DFT results

formula  system  functional  remark  energy of the transition state relative to the gas-phase reactant [eV]
surface reaction CH3CH(CH3)OH_ads → CH3CH(CH2)OH_ads + H_ads on Ru(0001) with 2.9 × 10¹⁴ cm⁻² of preadsorbed CH2CHCH2  supercell area of 1.02 nm²  r²SCAN+rVV10//rev-vdW-DF2  the same calculation in rev-vdW-DF2 missed its lab check on clean surfaces' barriers; any barrier to entering the layer is left out  -0.09
*HCOOH → *COOH + *H on Mo(321) predosed with bromine to 6.3 atoms nm⁻²  supercell area of 1.11 nm²  r²SCAN+rVV10//rev-vdW-DF2  the same calculation in rev-vdW-DF2 missed its lab check on clean surfaces' barriers; any barrier to entering the layer is left out  -0.75
the reaction HI* → H* + I* on Ir(111) precovered with 1.9 (MeCp) per nm²  1.61 nm² cell  RPBE//rev-vdW-DF2  any barrier to entering the layer is left out; the saddle is mainly another motion than the bond's breaking  0.56
reaction Rh(acac)(cod)* → Rh(cyclo[CH2CH2CHCHCH2CHCHCH])(acac)* + H* on Rh(111) precovered with 5.7 CO per nm²  1.57 nm² cell, acac: acetylacetonate, cod: 1,5-cyclooctadiene  optB88-vdW//rev-vdW-DF2  the same calculation in rev-vdW-DF2 missed its lab check on clean surfaces' barriers; any barrier to entering the layer is left out  -2.22